Simulation summary

| Crystal | Symmetry | Case | Method | Remark | Common logarithm of the permeability coefficient in atoms per metre per second at 100 °C | Common logarithm of the permeability coefficient in atoms per metre per second at 400 °C | Common logarithm of the permeability coefficient in atoms per metre per second at 800 °C |
|---|---|---|---|---|---|---|---|
| ZrN | Fm-3m, cubic | B hopping between interstitial positions, at rest B takes a site of N and pushes that atom out, under 1 bar each of B2H6 and H2, as if the solution stayed dilute and no compound formed | PBEsol + harmonic transition-state theory on rescaled r²SCAN geometries and vibrations | not checked against measurements | -54.6 | -17.7 | -0.5 |
| Ni₂Si | Pnma, orthorhombic | Cl hopping between interstitial positions, in the fastest direction, along [010], under 1 bar each of HCl and H2, as if the solution stayed dilute and no compound formed | r²SCAN+rVV10 + harmonic transition-state theory on rescaled r²SCAN geometries and vibrations | not checked against measurements; the small cell strains the interstitial, raising its energy; the small cell strains the saddle, raising its energy; an unconverged hop may be higher | -84.8 | -39.4 | -18.3 |
| CoSi | P2₁3, cubic | P hopping between interstitial positions, at rest P takes a site of Si and pushes that atom out, under 1 bar each of PH3 and H2, as if the solution stayed dilute and no compound formed | r²SCAN + harmonic transition-state theory | not checked against measurements; one hop wasn't confirmed by a DFT saddle, so a barrier may be higher; reaching this path from the most stable site may cost more | -67.7 | -27.4 | -8.6 |
| AuAl₂ | Fm-3m, cubic | B hopping between interstitial positions, at rest B takes a site of Au and pushes that atom out, under 1 bar each of B2H6 and H2, as if the solution stayed dilute and no compound formed | r²SCAN + harmonic transition-state theory | not checked against measurements; the lowest interstitial has a host atom off its site, which may take a high barrier to reach; the barrier differs much at the rougher settings that chose the path | -15.6 | 4.2 | 13.4 |
| V₂N | P-31m, trigonal | O hopping between interstitial positions, in the fastest direction, within the (001) plane, under 1 bar each of H2O and H2, as if the solution stayed dilute and no compound formed | r²SCAN + harmonic transition-state theory | not checked against measurements; one saddle of the network is mostly a move of host atoms, with an assumed prefactor; beyond the dilute limit, so only a formal value | -0.2 | 8.7 | 13.0 |
| WSi₂ | I4/mmm, tetragonal | Cl hopping between interstitial positions, in the fastest direction, within the (001) plane, under 1 bar each of HCl and H2, as if the solution stayed dilute and no compound formed | r²SCAN+rVV10 + harmonic transition-state theory on rescaled r²SCAN geometries and vibrations | not checked against measurements | -135.6 | -67.5 | -35.9 |
| Ni2Al3 | P-3m1 | S migration by the interstitial mechanism, at rest S takes a site of Ni and pushes that atom out, in the fastest direction, within the (001) plane, under 1 bar of S2, as if the solution stayed dilute and no compound formed | RPBE + harmonic transition-state theory on rescaled r²SCAN geometries and vibrations | not checked against measurements; the lowest interstitial has a host atom off its site, which may take a high barrier to reach; in the undisturbed crystal it would dissolve less, bind to vacancies more strongly and perhaps move faster; one saddle of the network is mostly a move of host atoms, with an assumed prefactor; reaching this path from the most stable site may cost more | -4.4 | 5.6 | 10.3 |